Calculated properties

We ran r2SCAN+rVV10 on a shorted capacitor of wurtzite Al0.67Sc0.33N (0001) between Ti-ended TiN(111) electrodes (8 cation planes thick, ordered alloy with zigzag chains of the rarer cation, rock-salt TiN strained to fit the film, abrupt single-domain model, polarized from bottom to top, with one N vacancy in the outermost layer at the bottom interface, one per 55 Å², neutral cell) (remark: not checked against measurements; the electrode is strained by up to 5.6%) and found that its shortest vacancy–Ti distance after geometry optimization is 2.22 Å, its shortest vacancy–Sc distance after geometry optimization is 2.03 Å, its shortest vacancy–N distance after geometry optimization is 2.82 Å and its shortest vacancy–Al distance after geometry optimization is 1.75 Å. When the short-circuited TiN(111)/wz-AlN(0001)/TiN(111) heterostructure with each electrode terminated by its Ti plane (8 cation planes thick, rock-salt TiN strained to fit the film, abrupt single-domain model, with 1 N added for each outermost cation at its top interface, polarized toward the top interface) is calculated with LDA on r2SCAN+rVV10 geometries (remark: not checked against measurements), the out-of-plane electric field E_z inside the film (negative if antiparallel to P) is 4.9 MV/cm. We ran PBEsol ΔSCF on r2SCAN+rVV10 geometries on a surface O atom (bonded to Zn, and to In of the adsorbate; accepting an H bond from O; 0.6 Å above the adsorbate-free surface's top heavy atom) beside the adsorbed product of the step O-In(NMe2)2* + H2O → O-In(NMe2)(OH)* + HNMe2 (earlier: In(NMe2)3 monomer binds at O-H and loses NMe2 as HNMe2) on ZnO(0001) (wurtzite, hydroxylated, 5.6 bridging OH/nm²) (coverage 0.92 per nm²) (remark: its lab check passed, but had no case like this; the slab has an unscreened polarization field; the slab's own field lowers the top's lines by roughly 0.2 eV against the substrate's; the product may have lower forms) and found that its O 1s core ionization energy (relative to the vacuum level of the surface with no adsorbate, calibrated using one experimental peak) is 532.22 eV and its O 1s chemical shift referenced to the substrate's own O 1s line is -1.30 eV. We ran RPBE//rev-vdW-DF2 on an adlayer of tmeda on Al-terminated NiAl(100) (1.49 nm² cell, tmeda: tetramethylethylenediamine) (remark: not checked against measurements) and found that its mean adsorption energy per adsorbate at 0.7 per nm² (negative values mean binding) is -0.27 eV, its mean adsorption energy per adsorbate at 1.3 per nm² (negative values mean binding) is -0.03 eV and its mean adsorption energy per adsorbate at 2.7 per nm² (negative values mean binding) is 0.13 eV. When the reaction CH2CCH2* → CH2CCH* + H* on Mo/Si-terminated tetragonal MoSi2(110) is calculated with rev-vdW-DF2 (remark: not checked against measurements), the surface reaction energy ΔE, each adsorbate in its own cell is 0.14 eV. We ran r²SCAN on Be_i at the B-terminated core of the 90° Shockley partial in BAs (F4̄3m, #216) (Burgers vector 1/6⟨112⟩, line along ⟨110⟩, glide plane (111), core structure: glide set, with the double-period reconstruction, one defect per 13.5 Å of line) and found that its nearest-neighbor distance of Be in bulk, q = +2 is 2.07 Å and its Löwdin charge of Be in the bulk, charge state +2 is 1.60 e. We ran r²SCAN on Ni_i in a-C:H with 36 at.% H (charge +2, mean over cells' lowest sites) (remark: this method missed its lab check; the glass is a bond-switching model; charge or spin leaves the guest in some cells; an electronic state is unsure) and found that its NN distance around Ni is 1.93 Å. We ran r2SCAN+rVV10 on the band of the wag of NH2 bonded to Ge (mixed with the Ge-N stretch of NH2 bonded to Ge; one mode per cell) at the reacting site after the step NH3(g) → NH2* + H* (at the two atoms of one dimer (bare Ge and bare Ge)) on otherwise H-covered Si(001)-2×1 (2.4 nm² cell) (remark: the product may have lower forms) and found that its participation of the named motion in the band is 52 %. We ran r²SCAN on Cᵢ-Nᵢ in 4H-SiC (in its lowest form at each charge) (remark: not checked against measurements) and found that its min eig(P_ij), elastic dipole tensor, q = -1, E_F − E_VBM = 0 (positive for expansion) is 12.1 eV, its intermediate principal value of the elastic dipole tensor (positive = expansive) for charge state -1, Fermi level at the VBM is 19.1 eV and its maximum eigenvalue of the elastic dipole tensor P_ij for q = -1 and E_F = E_VBM (positive = expansive) is 53.4 eV. We ran r²SCAN on Ge on Ga's site with added H near the interface of Si3N4 on the polar faces of GaN (3.2 Å into the GaN from interface 1, the Ga face, (0001), of GaN against Si3N4) (remark: one site in one model; the passivant doesn't stay bonded at the defect; not checked against measurements) and found that its energy of reaction for passivation, with the atomic chemical potential fixed by H₂ molecules and E_F at the centre of the GaN band gap (negative if energy is released) is 0.88 eV. We ran rev-vdW-DF2 on the reaction NbH3Cp2(g) + 13/3 SiH2I2(g) → NbSi2(s) + cyclo[CH(SiH3)CHCHCHCH](g) + 5/3 CH3CCH(g) + 4/3 SiI2(g) + 1/2 H2(g) + 6 HI(g) (remark: this method missed its lab check, putting depositions too far uphill) and found that its electronic reaction energy ΔE_r is 6.89 eV, its free energy of reaction, ΔG_r, at 200 °C and a partial pressure of 1 bar for each gas is 2.99 eV, its free energy of reaction, ΔG_r, at 300 °C and a partial pressure of 1 bar for each gas is 2.24 eV and its free energy of reaction, ΔG_r, at 400 °C and a partial pressure of 1 bar for each gas is 1.49 eV. When a bilayer of GaSe-type GaInS2 (S-In-Ga-S from the bottom) on GaSe-type GaInS2 (S-Ga-In-S from the bottom) in AbbA CbbC stacking (sites lettered from the bottom, anions in capitals) is calculated with rev-vdW-DF2 with spin-orbit coupling (remark: not checked against measurements), the VBM relative to the vacuum level above (at 0.21 of the way from Γ to K) is -6.070 eV, the VBM weight on layer 1 from the bottom is 50 %, the VBM weight on layer 2 from the bottom is 50 %, the E_CBM(Γ) − E_vac (top side) is -4.676 eV, the share of the CBM partial charge density in layer 1 from the bottom is 50 % and the share of the CBM partial charge density in layer 2 from the bottom is 50 %. When a Se atom (bonded to 2 H, and to Ti of the surface) of intact adsorbed H2Se on bare C54-TiSi2(001) (coverage 0.64 per nm²) is calculated with RPBE ΔSCF on r2SCAN+rVV10 geometries (remark: its lab check passed, but had no case like this; the thin slab distorts; the surface is metastable, as it has a lower form; its calibration, in a metal, may not carry over; at best metastable, as a reacted form is lower), the Se 3d5/2 binding energy (referenced to the Fermi level, calibrated to one measured line) is 56.28 eV. We ran r2SCAN on HSE06 geometries on Si_N-Si_N in beta-Si₃N₄ (charge +1, spin 1/2, on the N site with 3 Si at a mean 1.73 Å and the N site with 3 Si at a mean 1.73 Å, about C3 symmetry, nucleus: Si with 4 Si at 2.20 to 2.43 Å, part of the defect and with the most spin) (remark: this charge is never the stable one; the isotropic part lacks core polarization) and found that its ²⁹Si a_iso is -56.5 MHz and its silicon-29 dipolar hyperfine coupling constant (A∥ − A_iso)/2 is -42.2 MHz. When gaseous BH2(NCO) (name: (isocyanato)borane) is calculated with binary-encounter-Bethe (BEB) theory on G0W0 levels//ωB97X-D3(BJ) (remark: not checked against measurements), the Maxwell-averaged electron ionisation rate coefficient ⟨σv⟩ at T_e = 2 eV is 7.5e-17 m³/s, the Maxwell-averaged electron ionisation rate coefficient ⟨σv⟩ at T_e = 3 eV is 8e-16 m³/s, the Maxwell-averaged electron ionisation rate coefficient ⟨σv⟩ at T_e = 5 eV is 6.6e-15 m³/s and the Maxwell-averaged electron ionisation rate coefficient ⟨σv⟩ at T_e = 10 eV is 4.1e-14 m³/s. We ran r2SCAN+rVV10 on a RuAl(110)/Pca2_1-Hf₀.₅Zr₀.₅O₂(001)/RuAl(110) heterostructure under short-circuit boundary conditions (8 cation planes thick, ordered alloy, CsCl-type RuAl strained to fit the film, abrupt single-domain model, polarization counted from cubic fluorite, with 1/2 O added and 1/2 H added for each outermost cation at its top interface, polarized toward the top interface) (remark: not checked against measurements; includes any change in the interface's reconstruction) and found that its energy change from the stoichiometric interface relative to O₂ and H₂ at 0 K, uncorrected is -4.54 eV per OH added. We ran ωB97X-D3(BJ) on an intermediate of the gas-phase ligand exchange TaI5 + Al(N(CH3)2)3 → Ta(N(CH3)2)I4 + Al(N(CH3)2)2I (singlet, with both the old and the new bonds) and found that its S − S(separated reactants) at 298 K and 1 bar is -206.0 J/(mol K) and its overall charge on the first reactant's atoms by Hirshfeld (stockholder) partitioning is 0.12 e. When a Zn atom (bonded to 4 O; 2.35 Å from the defect) at an O vacancy holding one H (charge -1; as H on metal; the missing O was bonded to 2 In, 1 Ga and 1 Zn; nearest metals Ga at 2.1 Å, In at 2.1 Å, Zn at 2.5 Å, In at 2.5 Å and In at 3.6 Å) in amorphous phase of In-Ga-Zn-O with 3:2:1 cation stoichiometry is calculated with r²SCAN (remark: such values missed their lab check; a learned potential made the glass; metals trap two of the electrons, and in HSE06 such forms are almost never as stable as charge +1; includes a lasting rearrangement of the glass; the sign means little, as η is near 1), the ⁶⁷Zn quadrupole coupling C_Q (eQV_zz/h) is 17.1 MHz and the EFG asymmetry parameter η is 0.99. When the aqueous conversion of [Ta(C6H10NO4)(OH)2(H2O)] (distorted pentagonal bipyramidal, singlet, ligand bound by 2 alcohol O, 1 amine N and 1 carboxyl O) to [Ta(C6H10NO4)(OH)2] (octahedral, singlet, ligand bound by 2 alcohol O, 1 amine N and 1 carboxyl O) (balanced by liquid water; ligand, in any protonation state: bicinate) is calculated with LC-ωPBE-D3(BJ)/SMD//B3LYP-D4 with no outer waters (remark: not checked against measurements), the standard ΔG at 25 °C is -20.0 kJ/mol. When a Ga atom (bonded to 4 O; to 5 O without the defect; 2.42 Å from the defect) at an O vacancy (charge 0; the missing O was bonded to 3 Ga; nearest metals Ga at 1.4 Å, Ga at 1.7 Å, Ga at 2.4 Å, Zn at 3.4 Å and Zn at 3.7 Å) in amorphous Ga-Zn mixed oxide with a molar Ga-to-Zn ratio of 1:2 is calculated with r²SCAN (remark: not checked against measurements; a learned potential made the glass; includes a lasting rearrangement of the glass; with the core hole its sign may differ), the ΔE_B(Ga 1s, initial state) with respect to the pristine-film Ga average is 0.41 eV and the Ga 1s binding energy shift without final-state effects, relative to the same atom in the absence of the defect is -0.03 eV. We ran r2SCAN+rVV10 on a single Ta adatom on monolayer 1T-HfS2 and found that its distance to the closest S atom at the transition state for the easiest surface hop is 2.29 Å, its z_TS − z_top(clean) for the lowest-barrier hop is 0.27 Å, its q_Bader(TS), lowest-barrier hop is 1.00 e and its absolute value of the Hirshfeld-projected spin moment on the adatom, easiest-hop TS is 0.27 Bohr magnetons. When an O atom (bonded to 1 In and 2 Ga; 1.81 Å from the defect) at an O vacancy holding two H (charge +2; as one H on metal and a hydroxyl; the missing O was bonded to 1 In and 2 Ga; nearest metals Ga at 1.8 Å, Ga at 1.9 Å, In at 2.3 Å, Ga at 3.1 Å and Ga at 3.3 Å) in amorphous In-Ga mixed oxide with a molar In-to-Ga ratio of 1:5 is calculated with LAK on r2SCAN geometries (remark: such values missed their lab check; a learned potential made the glass), the ¹⁷O C_Q is -4.55 MHz. We ran r2SCAN+rVV10 on the band of the O-H stretch of hydrogen-bonded OH bonded to two Zr (one mode per cell) at the reacting site after the step O-H* + HfCl4 → O-HfCl3* + HCl on hydroxylated monoclinic ZrO₂(001) (bridging OH density 7.5 nm⁻²) (1.1 nm² cell) (remark: the product may have lower forms) and found that its mean bond distance of the stretching bonds is 0.990 Å, its longitudinal Cartesian force constant between the bonded atoms is 36.6 eV/Å² and its H-bond length d(H···O) is 1.81 Å. When a C atom (in a molecule with no bond to the surface; bonded to 3 H and N; one of 4 alike) of intact adsorbed SiMe2(NMe2)2 on Ru(0001), with a full layer of H in fcc hollows (coverage 0.99 per nm²) is calculated with PBEsol ΔSCF on r2SCAN+rVV10 geometries (remark: not checked against measurements; at best metastable, as a reacted form is lower), the C 1s CLS (reference: C bonded to 3 H and N in gaseous BDMADMS, adsorbate-free surface WF added) is -0.76 eV. When one impact of a neutral 5 eV F atom on 1L-MoS₂ (incident along the normal, aimed at a point 0.1 Å from the highest Mo atom, on a line that passes 1.77 Å from S at the top and 1.80 Å from S at the top, slab at 0 K, depths below the host's highest atom, negative above it) is calculated with r2SCAN molecular dynamics (remark: one trajectory, not a mean), the projectile depth in the 106.8 fs snapshot is -0.95 Å, the projectile depth in the 251.5 fs snapshot is -1.77 Å, the projectile depth in the 390.4 fs snapshot is -2.28 Å, the projectile depth in the 517.7 fs snapshot is -1.71 Å and the projectile depth in the 661.4 fs snapshot is -1.65 Å. We ran TASK on N on O's site near the interface of Al2O3 on Al0.25Ga0.75N(0001) (1.0 Å into the amorphous Al2O3 from interface 1, the Ga face, (0001), of Al0.25Ga0.75N against Al2O3, at a site bonded to 2 Al + 1 Ga) (remark: one site in one model; a nearby site is lower; a lower state of another sort isn't counted; includes a wider rearrangement of the stack; not converged with the cell's size; the same calculation in HSE06 missed its lab check) and found that its effective correlation energy U (negative for negative-U behavior), charge state +3 is 0.93 eV and its effective correlation energy U (negative for negative-U behavior), charge state +2 is 0.50 eV. We ran r2SCAN+rVV10 on a Ge dangling bond bonded to two Si atoms and one Ge atom near the interface between SiO₂ and fully relaxed Si₀.₅Ge₀.₅(001) (0.5 Å into the Si0.5Ge0.5 from interface 2, total charge 0, reaction: Ge-H + H2O → Ge-OH + H2) (remark: one path at one site in one model; not checked against measurements) and found that its forward activation energy is 2.18 eV. We ran binary-encounter-Bethe (BEB) theory on Hartree-Fock orbitals with an ωB97M-V threshold on gaseous Sb(vinyl)3 (name: trivinylantimony) (remark: this method missed its lab check) and found that its maximum total EI cross section is 19.1 Å². We ran r²SCAN on a Zn atom (bonded to 5 O; to 4 O without the defect; 3.78 Å from the defect) at interstitial H (charge -1; as H on metal; nearest metals Zn at 1.6 Å, In at 2.6 Å, Zn at 2.7 Å, Ga at 3.1 Å and Zn at 3.1 Å) in amorphous phase of In-Ga-Zn-O with 5:1:6 cation stoichiometry (remark: not checked against measurements; a learned potential made the glass; usually not the lowest form at this charge; includes a lasting rearrangement of the glass; without the cell's charged background, about 0.2 eV higher per unit of positive charge; with the core hole its sign may differ) and found that its ΔE_B(Zn 1s, initial state) with respect to the pristine-film Zn average is -0.03 eV and its Zn 1s binding energy shift without final-state effects, relative to the same atom in the absence of the defect is -0.30 eV. When an ordered monolayer of the phosphonic acid C6H7O3P (R-PO(OH)2 → RPO3H* + H*, R = phenyl, H* on a surface anion) on bare rutile SnO₂(110) (3.11 molecules per nm², 2 per cell) is calculated with rev-vdW-DF2 (remark: this kind of calculation missed its lab check; sensitive to the slab's thickness; a proton has passed between the heads, so the equation gives their average form), the molecular layer thickness, taken as the vertical distance from the uncoated surface's top atom to the layer's top atom, H not counted is 5.4 Å. We ran r2SCAN on HSE06 geometries on Be_Ga-Hᵢ in beta-Ga₂O₃ (charge +1, spin 1/2, on the Ga site with 4 O at a mean 1.84 Å, about C1 symmetry, nucleus: Ga with 6 O at 1.91 to 2.11 Å, 2.11 Å from the atom with the most spin) and found that its e²qQ/h for ⁶⁹Ga is 13.8 MHz and its integrated spin magnetization in the atom's Voronoi volume is -0.006 electrons. When a freestanding 1.1-nm-thick (001)-oriented thin film of ZrSi₂ (Cmcm, #63) (6 atomic layers, 300 K, current along [1-10]) is calculated with r²SCAN (remark: not checked against measurements), the ballistic conductance per width G/W at -0.2 eV relative to the Fermi level is 5.25 G₀/nm, the ballistic conductance per width G/W at -0.1 eV relative to the Fermi level is 4.33 G₀/nm, the ballistic conductance per width G/W at +0.1 eV relative to the Fermi level is 3.99 G₀/nm and the ballistic conductance per width G/W at +0.2 eV relative to the Fermi level is 3.71 G₀/nm.